First-principles data

r²SCAN run on SbSc₅ (Cmmm) finished: Drude plasma energy ħΩ_p = 2.40 eV, square root of the mean-square Fermi velocity = 2.38 ×10⁵ m/s, product of resistivity and mean free path = 22.2 ×10⁻¹⁶ Ω m², minimum plasma frequency = 2.37 eV, largest principal value of ωp = 2.45 eV, ρ × λ (best axis) = 20.1 ×10⁻¹⁶ Ω m²
r²SCAN run on Ag₉In₂Mg (P4/mmm) finished: unscreened plasma energy of the conduction electrons = 7.34 eV, lowest bare plasma energy over all polarisations = 6.41 eV, plasmonic quality factor −ε1/ε2 at 633 nm = 3.2, solar absorptivity of the opaque material = 16 %, T_lum (film thickness 10 nm) = 45 %, width of the energy range where the principal components of Re ε differ in sign = 0.00 eV
r²SCAN run on As₄Ru₆Sc (P-6m2) finished: average QTAIM charge of Sc = 1.67 e, average QTAIM charge of Ru = -0.13 e, average QTAIM charge of As = -0.23 e
r²SCAN run on V5Al2 (C2/m) finished: formation energy per atom = -0.20 eV/atom
r2SCAN+rVV10 run on Na2CdPaSe4 (P2/m) finished: magnitude of the Pa spin magnetic moment with spin-orbit coupling = 0.89 μ_B
r²SCAN run on Au₂Ca₂Ga₃Mg (Cm) finished: shear modulus μ = 34.0 GPa, Young's modulus = 87.2 GPa, lateral contraction ratio ν = 0.28, density = 7.17 g cm⁻³, bulk modulus = 64.9 GPa, universal elastic anisotropy (AU) = 0.48
r²SCAN run on BaPdSn2 (R-3m) finished: DOS at the Fermi level = 0.36 per eV per atom
r²SCAN run on BaCa4Mg (P4/mmm) finished: reflectivity for light of wavelength 450 nm = 56 %, reflectivity for light of wavelength 550 nm = 63 %, reflectivity for light of wavelength 633 nm = 69 %, reflectivity for light of wavelength 650 nm = 69 %
r²SCAN run on potassium graphite (KC₈) finished: number of 3p electrons per potassium atom in filled states = 5.9, K 3p-band center vs. EF (occupied states) = -16.39 eV, number of 2p electrons per carbon atom in filled states = 2.9, C 2p-band center vs. EF (occupied states) = -7.97 eV
r2SCAN+rVV10 run on C₇H₅F₂NO (P2₁) finished: N NQCC (absolute value) = 3.62 MHz, highest N NQR frequency = 3.17 MHz
r²SCAN run on SrAcPd2 (Amm2) finished: main component Vzz of the EFG tensor at Sr = -1.02 ×10²¹ V/m², (Vxx − Vyy)/Vzz at the Sr site = 0.05, Sr NQCC (absolute value) = 7.53 MHz, highest Sr NQR frequency = 1.25 MHz, main component Vzz of the EFG tensor at Ac = 4.56 ×10²¹ V/m², (Vxx − Vyy)/Vzz at the Ac site = 0.43
r2SCAN+U shifted to the HSE06 gap run on cobalt ultraphosphate (P2₁/c) finished: index of refraction at 589 nm approximately perpendicular to the bc-plane = 1.57, refractive index at 589 nm at 3° to the c axis = 1.59, refractive index along the b axis at 589 nm = 1.59
r²SCAN run on AlCaIr₂Y (Imm2) finished: cell volume per atom = 20.2 Å3/atom
r²SCAN run on LaSc₂Y₉ (P4/mmm) finished: computed energy band gap = 0.00 eV
HSE run on C₁₀H₂₀Cl₂CuN₄O₁₀ (P-1) finished: computed energy band gap = 3.68 eV
r²SCAN run on FeNi₆Sb (P-6m2) finished: Fe local moment = 3.29 μ_B
r²SCAN run on Au₃GaPd₆ (P2₁/m) finished: formation energy per atom = -0.26 eV/atom
r2SCAN+rVV10 run on Sb₂Sn₃Te (Fddd) finished: average QTAIM charge of Sn = 0.46 e, average QTAIM charge of Sb = -0.41 e, average QTAIM charge of Te = -0.56 e
r²SCAN run on Mo2Pt (I41/amd) finished: reflectivity for light of wavelength 450 nm = 61 %, reflectivity for light of wavelength 550 nm = 63 %, reflectivity for light of wavelength 633 nm = 67 %, reflectivity for light of wavelength 650 nm = 68 %
r²SCAN run on IrMn₂S₄ (P4₁22) finished: average QTAIM atomic volume of Mn = 12.1 Å^3, average QTAIM atomic volume of Ir = 15.6 Å^3, average QTAIM atomic volume of S = 22.2 Å^3
r²SCAN run on Li8P2Se (Immm) finished: bandgap (r2SCAN, SOC not included) = 1.93 eV
HSE run on AuHgNaSe₂ (Pccm) finished: computed energy band gap = 2.04 eV
r²SCAN run on AgBa₂IrO₆ (Fm-3m) finished: cell volume per atom = 14.4 Å3/atom
r2SCAN+rVV10 run on La₃Sb (Pm-3m) finished: average QTAIM charge of La = 0.59 e, average QTAIM charge of Sb = -1.78 e